Simulation summary

amorphous mixed oxide of indium, gallium and zinc in the atomic proportions 2:1:3, O atom (bonded to 2 In and 2 Zn at 1.95 to 2.26 Å), defect-free, quenched sample 3 by r2SCAN (remark: such values missed their lab check; a learned potential made the glass) -> quadrupole coupling C_Q of ¹⁷O -2.60 MHz, field-gradient asymmetry η 0.88
In-Zn-O in the amorphous phase (In:Zn at. ratio 5:1), O atom (bonded to 3 In and 1 Zn; 3.93 Å from the defect) at an O vacancy with one H 2.3 Å away (charge -1; as H on metal; the missing O was bonded to 1 In and 2 Zn; the metals nearest to the vacant site are Zn at 1.5 Å, Zn at 1.6 Å, In at 1.8 Å, In at 3.0 Å and In at 3.7 Å) by r2SCAN (remark: such values missed their lab check; a learned potential made the glass; it may ionize in a larger cell; metals trap two of the electrons, and in HSE06 such forms are almost never as stable as charge +1) -> quadrupole coupling C_Q of ¹⁷O 3.45 MHz, field-gradient asymmetry η 0.77
amorphous Ga-Zn oxide (Ga:Zn = 1:2), O atom (bonded to 1 Ga and 2 Zn; 3.18 Å from the defect) at interstitial H (charge +1; as a hydroxyl; nearest metals Zn at 2.3 Å, Zn at 2.5 Å, Ga at 2.6 Å, Zn at 2.8 Å and Zn at 2.9 Å) by LAK on r2SCAN geometries (remark: such values missed their lab check; a learned potential made the glass) -> quadrupole coupling C_Q of ¹⁷O 4.48 MHz
In-Ga-O in the amorphous phase (In:Ga at. ratio 3:1), O atom (bonded to 2 In and 1 Ga at 1.82 to 2.15 Å), defect-free, quenched sample 7 by r2SCAN (remark: such values missed their lab check; a learned potential made the glass; the sign means little, as η is near 1) -> quadrupole coupling C_Q of ¹⁷O -3.46 MHz, field-gradient asymmetry η 1
amorphous In-Ga-Zn oxide (In:Ga:Zn = 3:2:1), O atom (bonded to 1 In and 1 Ga; to 1 In and 2 Ga without the defect; 1.40 Å from the defect) at an O vacancy with two H 2.1 and 4.1 Å away (charge +2; as one H on metal and a hydroxyl; the missing O was bonded to 1 In and 2 Ga; the metals nearest to the vacant site are Ga at 2.4 Å, In at 2.5 Å, Ga at 2.6 Å, In at 3.2 Å and In at 3.3 Å) by LAK on r2SCAN geometries (remark: such values missed their lab check; a learned potential made the glass) -> quadrupole coupling C_Q of ¹⁷O -4.69 MHz
In-Zn-O in the amorphous phase (In:Zn at. ratio 1:2), O atom (bonded to 2 In and 3 Zn; 3.10 Å from the defect) at an O vacancy (charge 0; the missing O was bonded to 2 In and 2 Zn; nearest metals Zn at 1.5 Å, Zn at 1.6 Å, In at 2.3 Å, In at 2.6 Å and Zn at 2.9 Å) by HSE06 on r2SCAN geometries (remark: such values missed their lab check; a learned potential made the glass; the sign means little, as η is near 1) -> quadrupole coupling C_Q of ¹⁷O -1.84 MHz
amorphous mixed oxide of indium, gallium and zinc in the atomic proportions 2:3:1, O atom (bonded to 2 In and 1 Ga; to 1 In, 1 Ga and 1 Zn without the defect; 3.46 Å from the defect) at interstitial H (charge +1; as a hydroxyl; nearest metals Zn at 2.5 Å, Ga at 2.6 Å, In at 2.6 Å, In at 2.7 Å and In at 2.7 Å) by LAK on r2SCAN geometries (remark: such values missed their lab check; a learned potential made the glass) -> quadrupole coupling C_Q of ¹⁷O 3.01 MHz
In-Ga-O in the amorphous phase (In:Ga at. ratio 1:5), O atom (bonded to 1 In and 2 Ga; 2.74 Å from the defect) at interstitial H (charge +1; as a hydroxyl; nearest metals Ga at 2.4 Å, Ga at 2.5 Å, Ga at 2.6 Å, Ga at 2.8 Å and Ga at 3.1 Å) by LAK on r2SCAN geometries (remark: such values missed their lab check; a learned potential made the glass; includes a lasting rearrangement of the glass) -> quadrupole coupling C_Q of ¹⁷O 5.98 MHz